Simulation summary

With LAK on r2SCAN geometries, we obtain for a Ga atom (bonded to 4 O; 3.71 Å from the defect) at an O vacancy (charge +2; the missing O was bonded to 1 In and 2 Ga; nearest metals Ga at 1.9 Å, In at 2.2 Å, Ga at 2.3 Å, Ga at 3.2 Å and Ga at 3.3 Å) in amorphous indium gallium oxide with an atomic In:Ga ratio of 1:5 (remark: such values missed their lab check; a learned potential made the glass) a ⁷¹Ga quadrupolar coupling constant C_Q of -22.3 MHz.
With r²SCAN, we obtain for a Ga atom (bonded to 4 O at 1.82 to 1.85 Å) (the lower in coupling of 2 such) in amorphous In-Ga-Zn oxide (In:Ga:Zn = 1:4:1) (defect-free, quenched sample 4) (remark: such values missed their lab check; a learned potential made the glass) a ⁷¹Ga quadrupolar coupling constant C_Q of -11.7 MHz and an asymmetry ηQ of the quadrupole coupling tensor of 0.09.
Calculations on a Ga atom (bonded to 4 O at 1.86 to 1.90 Å) in amorphous Ga-Zn oxide (Ga:Zn = 2:1) (defect-free, quenched sample 8) with r²SCAN (remark: such values missed their lab check; a learned potential made the glass) yield a ⁷¹Ga quadrupolar coupling constant C_Q of 18.2 MHz and an asymmetry ηQ of the quadrupole coupling tensor of 0.59.
Calculations on a Ga atom (bonded to 4 O at 1.79 to 1.89 Å) (the lower in coupling of 2 such) in amorphous gallium zinc oxide with an atomic Ga:Zn ratio of 5:1 (pristine, quenched model 6) with r²SCAN (remark: such values missed their lab check; a learned potential made the glass) yield a ⁷¹Ga quadrupolar coupling constant C_Q of -21.5 MHz and an asymmetry ηQ of the quadrupole coupling tensor of 0.77.
With LAK on r2SCAN geometries, we obtain for a Ga atom (bonded to 4 O; to 5 O without the defect; 2.65 Å from the defect) at an O vacancy with one H 3.2 Å away (charge -1; as H on metal; the missing O was bonded to 3 In and 1 Ga; the metals nearest to the vacant site are Ga at 1.7 Å, In at 1.8 Å, In at 2.5 Å, Ga at 3.6 Å and Ga at 3.7 Å) in amorphous In-Ga oxide (In:Ga = 1:1) (remark: such values missed their lab check; a learned potential made the glass; metals trap two of the electrons, and in HSE06 such forms are almost never as stable as charge +1) a ⁷¹Ga quadrupolar coupling constant C_Q of 26.7 MHz.
Calculations on a Ga atom (bonded to 4 O; 3.76 Å from the defect) at an O vacancy (charge +2; the missing O was bonded to 2 In and 1 Ga; nearest metals In at 2.1 Å, Ga at 2.2 Å, In at 2.5 Å, In at 2.9 Å and In at 3.1 Å) in amorphous indium gallium oxide with an atomic In:Ga ratio of 1:2 with LAK on r2SCAN geometries (remark: such values missed their lab check; a learned potential made the glass; includes a lasting rearrangement of the glass) yield a ⁷¹Ga quadrupolar coupling constant C_Q of -17.2 MHz.
With LAK on r2SCAN geometries, we obtain for a Ga atom (bonded to 4 O; 3.94 Å from the defect) at an O vacancy (charge +2; the missing O was bonded to 2 Ga and 1 Zn; nearest metals Ga at 2.0 Å, Zn at 2.1 Å, Zn at 2.7 Å, Ga at 3.2 Å and Ga at 3.2 Å) in amorphous In-Ga-Zn oxide (In:Ga:Zn = 2:3:1) (remark: such values missed their lab check; a learned potential made the glass; includes a lasting rearrangement of the glass) a ⁷¹Ga quadrupolar coupling constant C_Q of 15.7 MHz.